First-principles data

| Formula | Space group | System | Functional | Result |
|---|---|---|---|---|
| H4 Mg3 O9 Si2 | P31m | 2D sheet, 2-layer slab | HSE12 | calculated direct band gap 1.263 eV |
| h-TiAl₂ | - | Sn incorporated on the Al sublattice (SnAl) (site 1 of 3), 1/24 substitution | BLYP | DOS within ~0.4 eV of EF 0.481 states/eV per atom |